First-principles data

When solid Ba(C11H21N2)2 (C11H21N2 has SMILES CC(=CC(C)=NC(C)C)[N-]C(C)C) (molecular crystal, space group C2/c, 2 formula units per primitive cell, hypothetical packing copied from the Sr analogue) is calculated with rev-vdW-DF2, the average Ba–N bond length is 2.661 angstrom, the average Ba–C bond length is 3.197 angstrom, the shortest intermolecular H···H distance is 2.14 angstrom, the shortest intermolecular C···C distance is 3.44 angstrom and the shortest intermolecular C···H distance is 2.92 angstrom.